Calculated properties

Compound & Space group & Functional & Result \\
\hline
HfTiRu & Amm2 & DFT (r2SCAN) & L* 80; a* coordinate in CIELAB color space 1; CIE 1976 b* coordinate 1; metric chroma C*$_{ab}$ 2 \\
monoclinic CoNaFr$_2$F$_6$ & C2/m & r2SCAN+U & average partial charge on francium by Bader partitioning 0.94 e; average partial charge on sodium by Bader partitioning 0.90 e; average partial charge on cobalt by Bader partitioning 1.97 e; average partial charge on fluorine by Bader partitioning -0.79 e \\
monoclinic ThCu$_2$Tl$_2$Te$_4$ & C2/m & r2SCAN+rVV10 & Bader volume averaged over Tl sites 31.8 Å³; Bader volume averaged over Cu sites 15.7 Å³; Bader volume averaged over Th sites 23.2 Å³; Bader volume averaged over Te sites 37.6 Å³ \\
orthorhombic InNi$_4$Y & Cmmm & DFT (r2SCAN) & interband ε$_2$ averaged over 800–2500 nm 43 \\
triclinic C$_{18}$H$_{26}$Lu$_2$N$_2$O$_{20}$ & P$\bar{1}$ & r2SCAN+rVV10 & distance to the convex hull 116 meV per atom; E$_{coh}$ 4.99 eV per atom; mass density 2.40 g cm⁻³ \\
monoclinic Ti$_2$NaRb$_3$Cl$_9$ & Cm & hybrid DFT (HSE06) & computed E$_{gap}$ 0.88 eV \\
orthorhombic In$_6$Ba$_4$O$_{13}$ & Iba2 & DFT (r2SCAN) & second-order elastic constant C$_{44}$ 51.3 GPa; second-order elastic constant C$_{55}$ 45.9 GPa; second-order elastic constant C$_{66}$ 54.0 GPa \\
monoclinic MgK$_2$P$_2$S$_6$ & P2$_1$/c & r2SCAN+rVV10 & mean atomic volume 24.3 Å^3/atom \\
triclinic C$_7$H$_4$N$_3$OTl & P$\bar{1}$ & r2SCAN+rVV10 & second-order elastic constant C$_{24}$ -7.4 GPa; second-order elastic constant C$_{25}$ 3.5 GPa; second-order elastic constant C$_{26}$ -4.7 GPa; second-order elastic constant C$_{34}$ -1.1 GPa; second-order elastic constant C$_{35}$ -3.0 GPa; second-order elastic constant C$_{36}$ -3.8 GPa \\
MnTiV2O6 & P1 & r2SCAN+U & m$_e$* (DOS) 5.7 m_e; effective DOS N$_c$ (T = 300 K) 3.4e+20 cm^-3; gap to the next-higher conduction band in the same spin channel 0.30 eV; separation between E$_c$↑ and E$_c$↓ 0.60 eV; hole effective mass m$_p$* 6.5 m_e; DOS effective mass m*$_{DOS}$ (holes) 5.7 m_e \\
orthorhombic ZnLa & Pnma & DFT (r2SCAN) & plasma energy 3.02 eV; root mean square (RMS) electron velocity on the Fermi surface 3.86 ×10⁵ m/s; ρ·λ 22.4 ×10⁻¹⁶ Ω m²; minimum unscreened plasma frequency 2.97 eV; maximum Drude plasma frequency 3.04 eV; resistivity × MFP along the best axis 21.8 ×10⁻¹⁶ Ω m² \\
orthorhombic RhY$_2$ & Pnma & DFT (r2SCAN) & Y 4d PDOS at E$_F$ (states/eV/Y atom) 1.04; Rh 4d PDOS at E$_F$ (states/eV/Rh atom) 0.24 \\